When Se at the I position (site 3 of 4) in Cs2HgI4 (cesium tetraiodomercurate) (space group No. 4) (1 in 16) is calculated with HSE (remark: doubtful), the calculated widest gap near the Fermi level is 1.349 eV.

We ran HSE12s on the (110) surface of La2RhSn4 (space group Amm2) (4.8 Å film) and found that its work function is 3.45 eV.

We ran MACE-MPA-0 (machine-learned potential) on Mg3Zn3S4Se2 (space group P3m1) and found that its elastic constant C44 is 17.39 GPa and its Poisson's ratio (Hill average) is 0.330.

When Ni2CuAgIn2 (space group Amm2) is calculated with GGA-PBEsol, the density of states within about 0.4 eV of the Fermi level is 0.438 states/eV per atom.

We ran vdW-DF-cx on a (001)-oriented surface of KAuI4 (potassium tetraiodoaurate) (space group No. 14) (20.3 Å film) (remark: doubtful: it includes the strain energy of another functional's geometry) and found that its surface energy is 0.23 J/m2.

When RbLi2F3 (100) (space group No. 71) (3.8 Å film) is calculated with HSE, the ionization potential is 8.31 eV.

We ran DFT-LDA on ZrCoNiSn (110) (space group No. 216) (6.6 Å film) and found that its density of states within about 0.2 eV of the Fermi level is 0.803 states/eV per atom.

When a neutral Ba vacancy defect (next to 8 Si and 4 Zn) in Ba2ZnSi3 (space group No. 69) (24-atom cell, from the pure elements) is calculated with r²SCAN, the formation energy is 2.43 eV.

When Ca2BN2F (001) (space group No. 62) (14.9 Å film) is calculated with HISS, the ionization potential is 5.58 eV.

We ran HSE06+D3(BJ) on a neutral S vacancy defect in BiSBr (bismuth sulfobromide) (space group No. 11) (24-atom cell, from the pure elements) (remark: doubtful: it includes the strain energy of another functional's geometry) and found that its formation energy is 1.84 eV.

We ran HSE on Ca at the Ba position (17-fold site) in Ba3Ag8Ga3 (space group No. 2) (1 in 6) and found that its substitution energy is -0.18 eV.

We ran HSE on Ta3W2Ru (110) (space group No. 123) (6.8 Å film) (remark: doubtful: it includes the strain energy of another functional's geometry) and found that its surface energy is 3.33 J/m2.

We ran r²SCAN on Cd at the As position in Cu3AsSe4 (space group No. 121) (1 in 4) and found that its substitution energy is -0.74 eV.

When Ga4Al2PSb5 (space group No. 146) is calculated with GGA-PBEsol, the volume is 27.2 Å³/atom.

When Co at the Mn position in Cs2MnF5 (space group No. 123) (1 in 4) is calculated with GGA-PBEsol (remark: not the ground state), the net spin moment of the cell is 12 μB and the largest spin moment on one atom is 3.632 μB.

We ran r²SCAN on Se substituting for Bi in Na2AuBi (space group Cmcm) (1 in 8) and found that its lattice constant a is 9.320 Å, its lattice constant b is 7.587 Å, its lattice constant c is 5.909 Å, its mean distance from the doped site to its 2 nearest neighbours is 2.657 Å and its change in volume per atom is -1.982 %.